DFT-PBEsol run on K4NaLi3S2Se2 in Fmm2, no. 42 finished: shear modulus (Hill average) = 15.59 GPa, Young's modulus (Hill average) = 39.13 GPa, highest zone-centre vibration of the computed cell = 371.9 cm⁻¹, energy of mixing from K2Li2SSe and K2Na2SSe in the P4mm structure = 14.19 meV/atom, Poisson's ratio (Hill average) = 0.255, longitudinal speed of sound in a polycrystal = 4.370 km/s
SCAN0 run on Hg3Zn5S5Se3 in P3m1, no. 156, +2.4% biaxial strain in the (0001) plane, other dimensions held finished: calculated smallest direct gap = 1.554 eV